hybrid DFT (HSE06) predicts that a defect pair of a boron vacancy defect and oxygen incorporated on the nitrogen sublattice in c-boron nitride (charge -1, spin 1/2, about Cs symmetry, nucleus: N with 4 B at 1.56 to 1.59 Å, 2.44 Å from the atom with the most spin) has a principal component of A(¹⁴N) with the smallest absolute value of 4.83 MHz, an intermediate-magnitude principal value of the ¹⁴N hyperfine tensor of 4.91 MHz, a largest-magnitude principal component of the nitrogen-14 hyperfine interaction of 12.0 MHz and a core spin-polarisation contribution to the ¹⁴N Fermi contact term of -2.14 MHz.